At the r2SCAN+U level, Mn2Fe(PO4)3 (space group C2/c) shows a rms displacement along one axis at 0 K (Mn) of 0.039 Å, a rms displacement along one axis at 0 K (Fe) of 0.046 Å, a rms displacement along one axis at 0 K (P) of 0.040 Å and a rms displacement along one axis at 0 K (O) of 0.061 Å.
According to r2SCAN with spin–orbit coupling, n-type carriers in orthorhombic Ga$_{2}$SnO$_{4}$ (space group Ama2, No. 40) has a Seebeck coefficient at 900 K (doping 1e+18 per cm³) of -746 μV/K, a Seebeck coefficient at 900 K (doping 1e+19 per cm³) of -548 μV/K, a Seebeck coefficient at 900 K (doping 1e+20 per cm³) of -351 μV/K and a Seebeck coefficient at 900 K (doping 1e+21 per cm³) of -161 μV/K.